{"formula": "amorphous In-Zn oxide (In:Zn = 1:3)", "case": "O atom (bonded to 4 Zn at 1.94 to 2.15 Å), defect-free, quenched sample 2", "xc": "DFT-r2SCAN", "remark": "such values missed their lab check; a learned potential made the glass", "quadrupole coupling C_Q of ¹⁷O [MHz]": -1.79, "field-gradient asymmetry η": 0.49}
{"formula": "Ga-Zn-O in the amorphous phase (Ga:Zn at. ratio 2:1)", "case": "O atom (bonded to 2 Ga and 1 Zn; 3.01 Å from the defect) at an O vacancy (charge 0; the missing O was bonded to 3 Ga; nearest metals Ga at 1.6 Å, Ga at 1.7 Å, Ga at 2.4 Å, Ga at 2.8 Å and Zn at 3.1 Å)", "xc": "LAK on r2SCAN geometries", "remark": "such values missed their lab check; a learned potential made the glass; includes a lasting rearrangement of the glass", "quadrupole coupling C_Q of ¹⁷O [MHz]": 4.85}
{"formula": "amorphous phase of In-Ga-Zn-O with 5:1:3 cation stoichiometry", "case": "O atom (bonded to 1 In, 1 Ga and 2 Zn; 3.65 Å from the defect) at interstitial H (charge -1; as a hydroxyl; nearest metals Zn at 2.5 Å, Zn at 2.6 Å, Zn at 2.6 Å, In at 2.9 Å and In at 2.9 Å)", "xc": "DFT-r2SCAN", "remark": "such values missed their lab check; a learned potential made the glass; metals trap two of the electrons, and in HSE06 such forms are almost never as stable as charge +1; includes a lasting rearrangement of the glass", "quadrupole coupling C_Q of ¹⁷O [MHz]": 3.67, "field-gradient asymmetry η": 0.34}
{"formula": "amorphous phase of In-Ga-Zn-O with 1:3:2 cation stoichiometry", "case": "O atom (bonded to 1 Ga and 2 Zn; 2.65 Å from the defect) at an O vacancy holding one H (charge -1; as H on metal; the missing O was bonded to 1 In and 3 Ga; nearest metals Ga at 1.8 Å, Ga at 2.2 Å, In at 2.2 Å, Ga at 2.4 Å and Ga at 3.0 Å)", "xc": "HSE06 on r2SCAN geometries", "remark": "such values missed their lab check; a learned potential made the glass; metals trap two of the electrons, and in HSE06 such forms are almost never as stable as charge +1; includes a lasting rearrangement of the glass", "quadrupole coupling C_Q of ¹⁷O [MHz]": -3.22}
{"formula": "amorphous InGaZnO4 (cooled at 270 K/ps)", "case": "O atom (bonded to 1 In, 1 Ga and 1 Zn at 1.84 to 2.05 Å), defect-free, quenched sample 8", "xc": "HSE06 on r2SCAN geometries", "remark": "such values missed their lab check; a learned potential made the glass", "quadrupole coupling C_Q of ¹⁷O [MHz]": 3.44}
{"formula": "In-Zn-O in the amorphous phase (In:Zn at. ratio 1:2)", "case": "O atom (bonded to 2 In and 1 Zn; to 3 In and 1 Zn without the defect; 2.16 Å from the defect) at an O vacancy (charge +2; the missing O was bonded to 3 In and 2 Zn; nearest metals Zn at 2.2 Å, In at 2.4 Å, In at 2.4 Å, Zn at 2.4 Å and In at 2.6 Å)", "xc": "HSE06 on r2SCAN geometries", "remark": "such values missed their lab check; a learned potential made the glass", "quadrupole coupling C_Q of ¹⁷O [MHz]": 4.64}
{"formula": "amorphous phase of In-Ga-Zn-O with 3:2:1 cation stoichiometry", "case": "O atom (bonded to 2 In, 1 Ga and 1 Zn at 2.00 to 2.35 Å), defect-free, melt-quenched sample 2", "xc": "LAK on r2SCAN geometries", "remark": "such values missed their lab check; a learned potential made the glass", "quadrupole coupling C_Q of ¹⁷O [MHz]": 3.72}
{"formula": "amorphous In-Ga oxide (In:Ga = 3:1)", "case": "O atom (bonded to 4 In; 3.52 Å from the defect) at an O vacancy holding one H (charge +1; as H on metal; the missing O was bonded to 3 In; nearest metals In at 2.0 Å, In at 2.1 Å, In at 2.2 Å, In at 3.7 Å and In at 3.7 Å)", "xc": "LAK on r2SCAN geometries", "remark": "such values missed their lab check; a learned potential made the glass; the sign means little, as η is near 1", "quadrupole coupling C_Q of ¹⁷O [MHz]": 2.53}
{"formula": "amorphous In-Ga-Zn oxide (In:Ga:Zn = 2:3:1)", "case": "O atom (bonded to 1 In and 2 Ga; 3.08 Å from the defect) at interstitial H (charge +1; as a hydroxyl; nearest metals Ga at 2.4 Å, Zn at 2.8 Å, In at 2.8 Å, In at 3.4 Å and In at 3.5 Å)", "xc": "DFT-r2SCAN", "remark": "such values missed their lab check; a learned potential made the glass", "quadrupole coupling C_Q of ¹⁷O [MHz]": 4.89, "field-gradient asymmetry η": 0.11}
{"formula": "amorphous phase of In-Ga-Zn-O with 2:1:3 cation stoichiometry", "case": "O atom (bonded to 1 In, 1 Ga and 1 Zn at 1.83 to 2.05 Å), defect-free, melt-quenched sample 2", "xc": "HSE06 on r2SCAN geometries", "remark": "such values missed their lab check; a learned potential made the glass; the sign means little, as η is near 1", "quadrupole coupling C_Q of ¹⁷O [MHz]": 4.59}
{"formula": "a-In2O3", "case": "O atom (bonded to 4 In; 2.89 Å from the defect) at an O vacancy (charge 0; the missing O was bonded to 4 In; nearest metals In at 1.6 Å, In at 1.8 Å, In at 2.4 Å, In at 2.5 Å and In at 3.7 Å)", "xc": "HSE06 on r2SCAN geometries", "remark": "such values missed their lab check; a learned potential made the glass", "quadrupole coupling C_Q of ¹⁷O [MHz]": 3.20}
{"formula": "amorphous phase of In-Ga-Zn-O with 3:1:2 cation stoichiometry", "case": "O atom (bonded to 2 In and 2 Zn at 1.94 to 2.32 Å), defect-free, melt-quenched sample 7", "xc": "HSE06 on r2SCAN geometries", "remark": "such values missed their lab check; a learned potential made the glass", "quadrupole coupling C_Q of ¹⁷O [MHz]": 2.82}
{"formula": "amorphous phase of In-Ga-Zn-O with 2:1:2 cation stoichiometry", "case": "O atom (bonded to 1 In, 1 Ga and 2 Zn; 3.24 Å from the defect) at interstitial H (charge -1; as a hydroxyl; nearest metals Zn at 2.3 Å, Ga at 2.5 Å, Ga at 2.5 Å, Zn at 2.6 Å and Zn at 2.8 Å)", "xc": "HSE06 on r2SCAN geometries", "remark": "such values missed their lab check; a learned potential made the glass; metals trap two of the electrons, and in HSE06 such forms are almost never as stable as charge +1", "quadrupole coupling C_Q of ¹⁷O [MHz]": 1.48}
{"formula": "amorphous phase of In-Ga-Zn-O with 5:1:6 cation stoichiometry", "case": "O atom (bonded to 2 In and 1 Zn; to 2 In and 2 Zn without the defect; 2.27 Å from the defect) at an O vacancy (charge 0; the missing O was bonded to 1 In, 1 Ga and 1 Zn; nearest metals Zn at 1.5 Å, Ga at 1.7 Å, In at 2.7 Å, Zn at 3.2 Å and Zn at 3.4 Å)", "xc": "DFT-r2SCAN", "remark": "such values missed their lab check; a learned potential made the glass; it may ionize in a larger cell", "quadrupole coupling C_Q of ¹⁷O [MHz]": 4.59, "field-gradient asymmetry η": 0.62}
{"formula": "amorphous In-Ga-Zn oxide (In:Ga:Zn = 1:1:2)", "case": "O atom (bonded to 2 Ga and 1 Zn; 2.60 Å from the defect) at an O vacancy (charge 0; the missing O was bonded to 2 In and 1 Ga; nearest metals In at 2.0 Å, In at 2.4 Å, Ga at 2.6 Å, Zn at 3.1 Å and In at 3.8 Å)", "xc": "LAK on r2SCAN geometries", "remark": "such values missed their lab check; a learned potential made the glass", "quadrupole coupling C_Q of ¹⁷O [MHz]": 4.78}
{"formula": "amorphous phase of In-Ga-Zn-O with 3:1:1 cation stoichiometry", "case": "O atom (bonded to 2 In and 1 Zn; 3.64 Å from the defect) at interstitial H (charge +1; as a hydroxyl; nearest metals In at 2.6 Å, In at 2.7 Å, Zn at 2.9 Å, In at 2.9 Å and In at 3.1 Å)", "xc": "HSE06 on r2SCAN geometries", "remark": "such values missed their lab check; a learned potential made the glass", "quadrupole coupling C_Q of ¹⁷O [MHz]": 5.01}
{"formula": "a-Ga2O3", "case": "O atom (bonded to 3 Ga at 1.90 to 2.09 Å), defect-free, melt-quenched sample 4", "xc": "LAK on r2SCAN geometries", "remark": "such values missed their lab check; a learned potential made the glass", "quadrupole coupling C_Q of ¹⁷O [MHz]": 4.62}
{"formula": "amorphous phase of In-Ga-Zn-O with 4:2:3 cation stoichiometry", "case": "O atom (bonded to 2 In and 1 Ga at 1.88 to 2.22 Å), defect-free, melt-quenched sample 3", "xc": "LAK on r2SCAN geometries", "remark": "such values missed their lab check; a learned potential made the glass", "quadrupole coupling C_Q of ¹⁷O [MHz]": 2.69}
{"formula": "Ga-Zn-O in the amorphous phase (Ga:Zn at. ratio 1:1)", "case": "O atom (bonded to 2 Ga and 1 Zn; 3.29 Å from the defect) at interstitial H (charge -1; as H on metal; nearest metals Zn at 1.7 Å, Zn at 1.9 Å, Zn at 2.3 Å, Zn at 2.8 Å and Zn at 3.0 Å)", "xc": "HSE06 on r2SCAN geometries", "remark": "such values missed their lab check; a learned potential made the glass; usually not the lowest form at this charge; includes a lasting rearrangement of the glass", "quadrupole coupling C_Q of ¹⁷O [MHz]": 4.38}
{"formula": "amorphous phase of In-Ga-Zn-O with 1:1:4 cation stoichiometry", "case": "O atom (bonded to 1 Ga and 2 Zn; 3.56 Å from the defect) at interstitial H (charge +1; as a hydroxyl; nearest metals Ga at 2.4 Å, Zn at 2.6 Å, In at 2.6 Å, Ga at 3.1 Å and Ga at 3.5 Å)", "xc": "DFT-r2SCAN", "remark": "such values missed their lab check; a learned potential made the glass", "quadrupole coupling C_Q of ¹⁷O [MHz]": 5.15, "field-gradient asymmetry η": 0.55}
{"formula": "amorphous phase of In-Ga-Zn-O with 4:1:1 cation stoichiometry", "case": "O atom (bonded to 3 In and 1 Zn; 3.86 Å from the defect) at interstitial H (charge -1; as H on metal; nearest metals In at 1.8 Å, In at 2.1 Å, Zn at 2.2 Å, Zn at 2.8 Å and Ga at 3.0 Å)", "xc": "HSE06 on r2SCAN geometries", "remark": "such values missed their lab check; a learned potential made the glass; the structure isn't a minimum in HSE06; usually not the lowest form at this charge", "quadrupole coupling C_Q of ¹⁷O [MHz]": -2.14}
{"formula": "amorphous phase of In-Ga-Zn-O with 1:4:1 cation stoichiometry", "case": "O atom (bonded to 2 Ga and 1 Zn at 1.85 to 2.00 Å), defect-free, melt-quenched sample 2", "xc": "r2SCAN with semicore states", "remark": "such values missed their lab check; a learned potential made the glass", "quadrupole coupling C_Q of ¹⁷O [MHz]": 3.78}
{"formula": "amorphous phase of In-Ga-Zn-O with 2:1:1 cation stoichiometry", "case": "O atom (bonded to 2 In and 2 Zn; 3.26 Å from the defect) at interstitial H (charge +1; as a hydroxyl; nearest metals Zn at 2.3 Å, Ga at 2.4 Å, Zn at 2.9 Å, Zn at 3.0 Å and In at 3.0 Å)", "xc": "LAK on r2SCAN geometries", "remark": "such values missed their lab check; a learned potential made the glass; the structure isn't a minimum in HSE06", "quadrupole coupling C_Q of ¹⁷O [MHz]": -1.03}
{"formula": "amorphous phase of In-Ga-Zn-O with 2:2:1 cation stoichiometry", "case": "O atom (bonded to 2 Ga and 2 Zn at 1.92 to 2.13 Å), defect-free, melt-quenched sample 6", "xc": "r2SCAN with semicore states", "remark": "such values missed their lab check; a learned potential made the glass", "quadrupole coupling C_Q of ¹⁷O [MHz]": -3.32}
{"formula": "amorphous phase of In-Ga-Zn-O with 1:3:6 cation stoichiometry", "case": "O atom (bonded to 1 Ga and 3 Zn; 3.41 Å from the defect) at an O vacancy (charge 0; the missing O was bonded to 1 Ga and 3 Zn; nearest metals Zn at 1.4 Å, Zn at 1.6 Å, Zn at 2.0 Å, Ga at 2.5 Å and Zn at 2.9 Å)", "xc": "HSE06 on r2SCAN geometries", "remark": "such values missed their lab check; a learned potential made the glass", "quadrupole coupling C_Q of ¹⁷O [MHz]": -2.27}